First-principles data

formula; space group; theory; ΔEf [eV/atom]
rock-salt SnP; Fm-3m; r2SCAN meta-GGA; 0.0